First-principles data

According to r2SCAN+U, ilmenite-type NiMnO3 has a percent change of axes for 1 percent of volume (a) of 0.30 and a percent change of axes for 1 percent of volume (c) of 0.41.
According to r2SCAN meta-GGA, Nd2Cu2Cd [Cmmm] has a percent change of axes for 1 percent of volume (a) of 0.10, a percent change of axes for 1 percent of volume (b) of 0.34 and a percent change of axes for 1 percent of volume (c) of 0.56.
At the r2SCAN meta-GGA level, BaTaO2N [P4/mmm] shows a percent change of axes for 1 percent of volume (a) of 0.35 and a percent change of axes for 1 percent of volume (c) of 0.29.
According to r2SCAN meta-GGA, SrSi7N10 [Pc] has a percent change of axes for 1 percent of volume (a) of 0.30, a percent change of axes for 1 percent of volume (b) of 0.34 and a percent change of axes for 1 percent of volume (c) of 0.31.
At the r2SCAN meta-GGA level, 3R-CaSi2 [R-3m] shows a percent change of axes for 1 percent of volume (a) of 0.32 and a percent change of axes for 1 percent of volume (c) of 0.36.
At the r2SCAN meta-GGA level, Cr2B [I4/mcm] shows a percent change of axes for 1 percent of volume (a) of 0.33 and a percent change of axes for 1 percent of volume (c) of 0.34.
According to r2SCAN+rVV10, La4N2Te2S [C2/m] has a percent change of axes for 1 percent of volume (a) of 0.41, a percent change of axes for 1 percent of volume (b) of 0.26 and a percent change of axes for 1 percent of volume (c) of 0.33.
At the r2SCAN+rVV10 level, gray As [R-3m] shows a percent change of axes for 1 percent of volume (a) of -0.03 and a percent change of axes for 1 percent of volume (c) of 1.05.
At the r2SCAN+U level, Ba3CrO5 [I4/mcm] shows a percent change of axes for 1 percent of volume (a) of 0.40 and a percent change of axes for 1 percent of volume (c) of 0.20.
At the r2SCAN meta-GGA level, K2NiF4-type distrontium stannate [I4/mmm] shows a percent change of axes for 1 percent of volume (a) of 0.36 and a percent change of axes for 1 percent of volume (c) of 0.27.
According to r2SCAN meta-GGA, LaRhIn5 [P4/mmm] has a percent change of axes for 1 percent of volume (a) of 0.34 and a percent change of axes for 1 percent of volume (c) of 0.33.
According to r2SCAN meta-GGA, Dy2Fe2Si2C [C2/m] has a percent change of axes for 1 percent of volume (a) of 0.38, a percent change of axes for 1 percent of volume (b) of 0.24 and a percent change of axes for 1 percent of volume (c) of 0.37.
At the r2SCAN meta-GGA level, monoclinic magnesium wolframate shows a percent change of axes for 1 percent of volume (a) of 0.37, a percent change of axes for 1 percent of volume (b) of 0.38 and a percent change of axes for 1 percent of volume (c) of 0.26.
At the r2SCAN meta-GGA level, YAu2 [I4/mmm] shows a percent change of axes for 1 percent of volume (a) of 0.40 and a percent change of axes for 1 percent of volume (c) of 0.20.
At the r2SCAN meta-GGA level, CeHf7O16 [P1] shows a percent change of axes for 1 percent of volume (a) of 0.30, a percent change of axes for 1 percent of volume (b) of 0.32 and a percent change of axes for 1 percent of volume (c) of 0.34.
At the r2SCAN meta-GGA level, zirconium monotelluride (ZrTe) [P-6m2] shows a percent change of axes for 1 percent of volume (a) of 0.43 and a percent change of axes for 1 percent of volume (c) of 0.15.
At the r2SCAN meta-GGA level, β-TiCu3 shows a percent change of axes for 1 percent of volume (a) of 0.34, a percent change of axes for 1 percent of volume (b) of 0.35 and a percent change of axes for 1 percent of volume (c) of 0.31.
At the r2SCAN meta-GGA level, LaSbF8 [P2_1/m] shows a percent change of axes for 1 percent of volume (a) of 0.61, a percent change of axes for 1 percent of volume (b) of 0.22 and a percent change of axes for 1 percent of volume (c) of 0.26.
At the r2SCAN meta-GGA level, LuRe2 [P63/mmc] shows a percent change of axes for 1 percent of volume (a) of 0.33 and a percent change of axes for 1 percent of volume (c) of 0.34.
At the r2SCAN meta-GGA level, SrAg2 [Imma] shows a percent change of axes for 1 percent of volume (a) of 0.25, a percent change of axes for 1 percent of volume (b) of 0.50 and a percent change of axes for 1 percent of volume (c) of 0.25.
At the r2SCAN meta-GGA level, CaO3 [Aea2] shows a percent change of axes for 1 percent of volume (a) of 0.54, a percent change of axes for 1 percent of volume (b) of 0.07 and a percent change of axes for 1 percent of volume (c) of 0.40.
At the r2SCAN meta-GGA level, Sr3Nb2O7 [I4/mmm] shows a percent change of axes for 1 percent of volume (a) of 0.32 and a percent change of axes for 1 percent of volume (c) of 0.36.
According to r2SCAN+rVV10, RbTmS2 [R-3m] has a percent change of axes for 1 percent of volume (a) of 0.33 and a percent change of axes for 1 percent of volume (c) of 0.34.
At the r2SCAN meta-GGA level, TaFe2 [P63/mmc] shows a percent change of axes for 1 percent of volume (a) of 0.33 and a percent change of axes for 1 percent of volume (c) of 0.33.
At the r2SCAN meta-GGA level, Ag7Zr6F31 [R-3] shows a percent change of axes for 1 percent of volume (a) of 0.26 and a percent change of axes for 1 percent of volume (c) of 0.48.
At the r2SCAN+rVV10 level, W3Se2S4 [P3m1] shows a percent change of axes for 1 percent of volume (a) of 0.10 and a percent change of axes for 1 percent of volume (c) of 0.80.
According to r2SCAN meta-GGA, bismuth oxyselenide (Bi2O2Se) [I4/mmm] has a percent change of axes for 1 percent of volume (a) of 0.26 and a percent change of axes for 1 percent of volume (c) of 0.48.
At the r2SCAN+U level, brownmillerite-type Sr2MnAlO5 shows a percent change of axes for 1 percent of volume (a) of 0.45, a percent change of axes for 1 percent of volume (b) of 0.29 and a percent change of axes for 1 percent of volume (c) of 0.27.
At the r2SCAN+U level, tetragonal Ca3Mn2O7 shows a percent change of axes for 1 percent of volume (a) of 0.33 and a percent change of axes for 1 percent of volume (c) of 0.34.
At the r2SCAN meta-GGA level, FeCo3Al4 [P4/mmm] shows a percent change of axes for 1 percent of volume (a) of 0.28 and a percent change of axes for 1 percent of volume (c) of 0.43.
At the r2SCAN meta-GGA level, Ca4PdO6 [R-3c] shows a percent change of axes for 1 percent of volume (a) of 0.38 and a percent change of axes for 1 percent of volume (c) of 0.23.
At the r2SCAN meta-GGA level, DyNiP [P6_3/mmc] shows a percent change of axes for 1 percent of volume (a) of 0.22 and a percent change of axes for 1 percent of volume (c) of 0.56.